Simulation summary

| crystal | space group | system | functional | frequency below which heat is carried (50%) [cm-1] | frequency below which heat is carried (90%) [cm-1] |
|---|---|---|---|---|---|
| half-Heusler BiNiLu | - | absolute temperature 600 K | r2SCAN | 57 | 113 |
| V2Cr4O9 | P-3c1 | absolute temperature 300 K | r2SCAN+U | 100 | 248 |
| TbNaS2 | R-3m | absolute temperature 600 K | r2SCAN | 67 | 121 |
| CaCrB3O7 | Cmme | at 300 K | r2SCAN+U | 118 | 468 |
| Pb2(BO3)F | P63/m | at 300 K | r2SCAN | 24 | 135 |
| RhPTe | Pbca | at 300 K | r2SCAN | 74 | 120 |
| SnHfCa2N4 | P2/m | absolute temperature 600 K | r2SCAN | 89 | 291 |
| VCrS4 | P-6m2 | absolute temperature 600 K | r2SCAN+rVV10 | 105 | 197 |
| SnSeS | C2/m | absolute temperature 600 K | r2SCAN+rVV10 | 46 | 111 |
| Mo2Te3Se | P-6m2 | absolute temperature 300 K | r2SCAN+rVV10 | 55 | 102 |
| Ba2TiSnO6 | Fm-3m | at 300 K | r2SCAN | 74 | 269 |
| Ga2Se3 | I41md | at 300 K | r2SCAN+rVV10 | 26 | 128 |
| NbOCl3 | P-421m | absolute temperature 300 K | r2SCAN+rVV10 | 185 | 819 |
| trirutile MgSb2O6 | - | absolute temperature 600 K | r2SCAN | 87 | 228 |
| alpha-FeP4 | P21/c | at 600 K | r2SCAN | 126 | 236 |
| jadeite (AlNaSi2O6) | C2/c | absolute temperature 300 K | r2SCAN | 96 | 332 |
| CaMgIn4S8 | R3m | at 600 K | r2SCAN | 29 | 110 |
| orthorhombic BaGe2 | - | absolute temperature 600 K | r2SCAN | 29 | 57 |
| rock salt CaS | Fm-3m | absolute temperature 600 K | r2SCAN | 127 | 206 |
| In2NiBiO6 | R3 | absolute temperature 300 K | r2SCAN+U | 39 | 121 |
| Ga3AlO6 | P-1 | at 600 K | r2SCAN | 75 | 200 |
| Cu11V6O26 | P-1 | at 300 K | r2SCAN | 44 | 177 |
| Cr2P3O11 | C2/c | absolute temperature 600 K | r2SCAN+U | 65 | 214 |
| half-Heusler PtErSb | - | absolute temperature 600 K | r2SCAN | 54 | 128 |